Simulation summary

GdBrCl2 (C2/m); r²SCAN+rVV10; largest spin moment within a sphere: 6.95 μB
tetragonal Ti₄VSiSb₂ (I4/mcm, tetragonal); r²SCAN; largest spin moment within a sphere: 1.41 μB
triclinic Ca₂FeWO₆ (P-1, triclinic); r²SCAN+U; largest spin moment within a sphere: 3.43 μB
K3Na3CoBr8 (R-3m); r²SCAN+U+rVV10; largest spin moment within a sphere: 2.71 μB